1. HfSiO4 (I41/amd), vacancy of Si, charge -3, spin 1/2, about Cs symmetry, nucleus: Hf with 8 O at 1.91 to 2.35 Å, 4.5 Å from the atom with the most spin: DD-PBE0 on HSE06 geometries (remark: this charge is never the stable one) spin density integrated over the atom's Voronoi cell 0.001 electrons
2. gaseous MoMe(CO)⁻, quintet, anion of: carbonyl(methyl)molybdenum: ωB97M-V//ωB97X-D3(BJ) (remark: the singlet is spin-contaminated, so the true gap may differ much; a ground state's spin is unsure) quintet-to-singlet electronic energy change 0.36 eV
3. hydroxylated monoclinic HfO2(-111), with 2.3 terminal OH and 2.3 bridging OH per nm², C atom (in C6H15O3Si; bonded to 2 H, O and C; one of 3 alike) of the adsorbed product of the step O-H* + Si(OEt)4 → O-Si(OEt)3* + EtOH, coverage 0.76 per nm²: HSE06 ΔSCF on r2SCAN+rVV10 geometries (remark: its lab check passed, but had no case like this; the product may have lower forms) BE(C 1s) relative to E_vac of the surface prior to adsorption (single-line experimental calibration) 291.32 eV
4. a 4-atom Ir cluster on bare TiN(100), unreacted with the surface: r2SCAN+rVV10 (remark: this method missed its lab check) energy of the heaped or upright form less the flat-lying form -0.96 eV
5. OH-covered 4H-SiC(0001) (one OH on each outermost Si), etch step (*C)3Si(OH) + HCl(g) → (*C)2SiCl(OH) + *CH (HCl breaking the Si-C back bond), 0.98 nm² surface cell: transition-state theory on rev-vdW-DF2//r2SCAN+rVV10 (remark: r2SCAN+rVV10 missed its lab check on barriers; on the hexagonally stacked one of this polytype's two terraces) decadic logarithm of the barrier-crossing frequency per vacant site in s⁻¹ from the gas at 1 Torr and 25 °C -56.3, decadic logarithm of the barrier-crossing frequency per vacant site in s⁻¹ from the gas at 1 Torr and 250 °C -31.3, decadic logarithm of the barrier-crossing frequency per vacant site in s⁻¹ from the gas at 1 Torr and 600 °C -17.9, log₁₀ of the surface reaction rate constant k (s⁻¹) from the adsorbed state at 25 °C -50.9, log₁₀ of the surface reaction rate constant k (s⁻¹) from the adsorbed state at 250 °C -24.1, log₁₀ of the surface reaction rate constant k (s⁻¹) from the adsorbed state at 600 °C -9.9
6. tetragonal (P42/nmc) Hf0.5Zr0.5O2 with Gd on 6.25% of the cation sites and compensating vacancies on 1.56% of the O sites, clamped to the polar phase's (111) plane at -3% biaxial strain, in its own lowest orientation, one quasi-random Hf15Zr15Gd2O63 cell: r2SCAN+rVV10 (remark: the tetragonal cell is distorted, and is tetragonal only on average) effective coordination number around Gd 7.7, average length of bonds to Gd 2.341 Å, effective coordination number around Hf 6.4, average length of bonds to Hf 2.114 Å, effective coordination number around Zr 6.6, average length of bonds to Zr 2.143 Å
7. clean AlAs(110) slab, reaction InCl(g) → InCl* (adsorption of a growth species), 1.36 nm² supercell: r2SCAN+rVV10 (remark: not checked against measurements) adsorption energy (negative if bound) -2.00 eV
8. gamma-InSe (R3m), H on Se's site, on the 3a site with 3 In neighbours at a mean 2.65 Å: DD-RSH-CAM (remark: this method missed its lab check) (+/-) defect level above the top of the valence band 0.88 eV, (+/-) defect level below the bottom of the conduction band 0.57 eV
9. H–Si(100)(2×1) with one Si–H bond per dimer atom, band of the antisymmetric deformation of CH3 bonded to Al (4 modes per cell) at the reacting site after the step Si-H* + AlMe3 → Si-AlMe2* + CH4, cell area 1.2 nm²: rev-vdW-DF2 (remark: the product may have lower forms) harmonic freq. (intensity-weighted avg.) 1388 1/cm
10. amorphous indium gallium zinc oxide with an atomic ratio of In:Ga:Zn = 1:3:6, Zn atom (bonded to 4 O; 2.78 Å from the defect) (the lower in coupling of 2 such) at interstitial H (charge +1; as a hydroxyl; nearest metals Zn at 2.5 Å, In at 2.5 Å, Zn at 2.8 Å, In at 2.8 Å and Zn at 2.8 Å): HSE06 on r2SCAN geometries (remark: such values missed their lab check; a learned potential made the glass) ⁶⁷Zn C_Q 33.0 MHz
11. the reaction CH3O* → CH3* + O* on Si-terminated TaSi2(10-12): r2SCAN+rVV10//rev-vdW-DF2 (remark: the same calculation in rev-vdW-DF2 missed its lab check; a structure isn't fully relaxed; the surface itself rearranges) forward barrier Ea,fwd, referenced to the adsorbed reactant 1.37 eV
12. gas-phase TS for protolytic formation of SiH3I from SiH4 and HI with release of H2, S = 0 pathway: ωB97X-D3(BJ) incipient H–H bond length 0.88 Å, Mayer bond order for the newly forming hydrogen–hydrogen bond 0.48
13. the gas-phase reaction ZrCpF3 → ZrCpF2 + F: a collision-limit estimate on ωB97M(2)//PBE0-D3(BJ) (remark: not checked against measurements) log10 of the upper-bound first-order rate constant (s⁻¹) in the high-pressure limit at 200 °C -50.5, log10 of the upper-bound first-order rate constant (s⁻¹) in the high-pressure limit at 300 °C -38.6, log10 of the upper-bound first-order rate constant (s⁻¹) in the high-pressure limit at 400 °C -30.2
14. interstitial H near the interfaces of the HfO2/SiO2/Si(110) structure, 2.7 Å into the amorphous SiO2 from interface 3, the second interface of SiO2 with HfO2, bonded to 1 O at charge +1, bonded to 1 Hf at charge -1, Fermi level at the VBM of Si, against H2 molecules: HSE06 hybrid DFT (remark: one site in one model; its depth differs with its charge; not checked against measurements) E_form(q = +1) 0.12 eV, E_form(q = -1) 2.26 eV
15. outward fluorine transport at the (111)-oriented aluminum surface, areal density 2.0 F atoms/nm², from the strongest binding site no more than 2.15 Å below the surface to the strongest one on it: RPBE + harmonic transition-state theory on rescaled rev-vdW-DF2 geometries and vibrations (remark: not checked against measurements) log₁₀(k/s⁻¹) at 200 °C 9.6, log₁₀(k/s⁻¹) at 300 °C 10.1, log₁₀(k/s⁻¹) at 400 °C 10.5
16. antipolar orthorhombic (Pbca) Hf0.5Zr0.5O2 with Y on 6.25% of the cation sites and compensating vacancies on 1.56% of the O sites, clamped to the polar phase's (111) plane at +1% biaxial strain, in its own lowest orientation, one quasi-random Hf15Zr15Y2O63 cell: DFT-LDA (remark: not checked against measurements) calculated VBM–CBM gap (counting any defect levels) 3.5 eV
17. LiGe (I4_1/amd, #141), r2SCAN-relaxed structure: LAK + Boltzmann transport with a constant mean free path (remark: the same calculation in r2SCAN missed its lab check) apparent charge-carrier density from the modulus of the mean Hall constant at 295 K 1.58 ×10²² cm⁻³, Hall mobility at 295 K divided by the mean free path in nm 2.16 cm²/(V s)
18. scandium-doped AlN, hexagonal BN-like polymorph with planarity enforced, 41.7% cation-site doping, in-plane cell vectors of the wurtzite phase's (0001) plane scaled by +2% biaxial strain, one special quasi-random Al28Sc20N48 cell: DFT (PBEsol) (remark: not checked against measurements) energy referenced to the wurtzite film 31.7 meV per formula unit
19. β-gallium sesquioxide, Ge_Ga–V_Ga center, charge -1, spin 1/2, on the Ga site with 4 O at a mean 1.84 Å and the Ga site with 4 O at a mean 1.84 Å, about Cs symmetry, nucleus: Ga with 4 O at 1.83 to 1.87 Å, 4.14 Å from the atom with the most spin, mean of 2 alike: r2SCAN on HSE06 geometries (remark: this charge is never the stable one) spin density integrated over the atom's Voronoi cell 0.000 electrons
20. polar orthorhombic Hf0.75Zr0.25O2 (space group 29) with cation-site Ba at 3.12% and compensating O vacancies on 1.56% of the O sublattice, no applied stress, one SQS realization with cell contents Hf23Zr8BaO63: r2SCAN meta-GGA (remark: not checked against measurements) bulk modulus K (VRH) 201 GPa, GH 107 GPa
21. first transition state in the aqueous cleavage of the Y-O bond of Y(OH)2(H2O)-OSi(OH)3 (a cluster model of a silicate of Y) by H3PO4, 3 further explicit waters, etchant at 1 mol/L, a path on which the metal first binds the new group; at this point: Y-O forms: ωB97M-V/SMD//B3LYP-D4 Y-O Wiberg bond order (bond to the leaving group) 0.67, intrinsic atomic orbital partial charge on the central yttrium atom 1.56 e, intrinsic atomic orbital (IAO) charge of the departing oxygen -1.00 e, Wiberg bond order of the Y–O bond being formed 0.09
22. adsorbate-free Si0.5Ge0.5(100) with p(2×2) dimer buckling, reaction SiH4 → SiH3* + H*, 1.22 nm² supercell: r2SCAN+rVV10 (remark: this method missed its lab check on barriers; a lower path may exist; one random arrangement of the alloy) transition-state energy relative to the adsorbed state 0.40 eV, ETS relative to the separated reactants -0.04 eV
23. indium gallium zinc oxide (P2/m, #10), N_O–V_Zn center, Ga and Zn ordered in rows, charge -2, spin 1/2, on the O site with 2 Ga and 2 Zn at a mean 2.03 Å, about Cs symmetry, nucleus: Ga with 4 O at 1.89 to 2.05 Å and 1 N at 1.90 Å, 1.9 Å from the atom with the most spin, mean of 2 alike: HSE06 hybrid DFT (remark: the isotropic part lacks core polarization) isotropic hf interaction constant a of ⁶⁹Ga -138 MHz, axial hyperfine coupling constant b of ⁶⁹Ga (with A∥ = a + 2b) 1.89 MHz
24. Mo(CO)4 adsorbed on the Mo/N-terminated (001) surface of β-Mo2N: rev-vdW-DF2 (remark: a bond is so stretched that an adsorbate may be little more than its pieces; a ligand is bound by another atom than usual) net Bader charge of the adsorbate -2.32 e, adsorption-induced work function shift Δφ for a surface area of 1.08 nm² per adsorbate 0.96 eV, highest unscaled harmonic adsorbate frequency ω_max 1966 1/cm